Calculated properties

Compound & Symmetry & System & Theory & Enthalpy of formation [eV/atom] & measured \\
\hline
Ta2Ru3 & I4/mmm & - & r2SCAN meta-GGA & -0.30 & - \\
MoCu3 & P-1 & - & r2SCAN meta-GGA & 0.05 & - \\
O5 Rh2 Zn1 & Cc, No. 9 & - & r2SCAN meta-GGA & -1.03 & - \\
Sr9LaNi5O20 & Cmmm & - & r2SCAN meta-GGA & -2.29 & - \\
Sm4EuNi3C & Cmcm & - & r2SCAN meta-GGA & -0.26 & - \\
Co1 Mn3 Sb5 & P3m1, No. 156 & - & r2SCAN+rVV10 & -0.17 & - \\
Ga2 Hf1 In1 & P4/mmm, No. 123 & - & r2SCAN meta-GGA & -0.28 & - \\
SrB2O3F2 & P31m & no spin & r2SCAN+rVV10 & -3.24 & - \\
Hf1 O5 Ti3 & P-1, No. 2 & - & r2SCAN+U & -2.93 & - \\
Al1 Fe1 Ga1 N4 Sc1 & Pc, No. 7 & - & r2SCAN meta-GGA & -1.00 & - \\
Nb1 O4 Se1 & P2$_1$/c, No. 14 & - & r2SCAN+rVV10 & -1.85 & - \\
Al5 Ca1 P3 & Pm, No. 6 & - & r2SCAN meta-GGA & -0.51 & - \\
Li1 Mg1 Nb1 O4 & P4$_1$22, No. 91 & - & r2SCAN meta-GGA & -2.84 & - \\
Zn4In2AsPTe4 & Pmm2 & - & r2SCAN+rVV10 & -0.46 & - \\
Cs1 Rb1 Si4 Sr1 & P2$_1$, No. 4 & - & r2SCAN meta-GGA & -0.22 & - \\
Co1 Ga1 O3 & C2/m, No. 12 & treated as non-magnetic & r2SCAN+U & -1.64 & - \\
Sn8SeS7 & R3 & - & r2SCAN+rVV10 & -0.46 & - \\
Au1 Mg1 N1 O5 & P-1, No. 2 & treated as non-magnetic & r2SCAN+rVV10 & -0.93 & - \\
As4 Tc1 & Cc, No. 9 & - & HSE06 hybrid DFT & -0.25 & - \\
HfCuAg2 & P4/nmm & - & r2SCAN meta-GGA & 0.00 & - \\
Ag4 F4 K3 N4 Na1 O12 & P1, No. 1 & - & r2SCAN meta-GGA & -1.05 & - \\
Hf1 O4 Zn2 & Pmn2$_1$, No. 31 & - & r2SCAN meta-GGA & -2.53 & - \\
Mg1 Mn2 P4 Rh2 & P2$_1$/m, No. 11 & - & r2SCAN meta-GGA & -0.64 & - \\
B2 Ca1 Hf1 O6 & R-3, No. 148 & - & r2SCAN meta-GGA & -3.20 & - \\
Li3Tc4ON7 & P63mc & - & r2SCANh & -0.57 & - \\
Hf3 Ir9 Os3 Re1 & Fm-3m, No. 225 & - & r2SCAN meta-GGA & -0.55 & - \\
2H-NbS$_2$ & - & - & r2SCAN meta-GGA & -1.21 & NbS2 (phase not stated): formation enthalpy = -356 kJ/mol (298.15 K) \\
Bi7 Co1 Sc1 & R3m, No. 160 & - & r2SCAN+rVV10 & -0.01 & - \\
F2 Hg1 O2 Te1 & Cmcm, No. 63 & - & r2SCAN meta-GGA & -1.40 & - \\
Ag2 Cd2 Te3 & R-3m, No. 166 & - & r2SCAN meta-GGA & -0.26 & - \\
Ca1 Li1 P1 & Imm2, No. 44 & - & LAK & -1.07 & - \\
Ga1 In1 O2 & I4mm, No. 107 & - & r2SCAN meta-GGA & -1.58 & - \\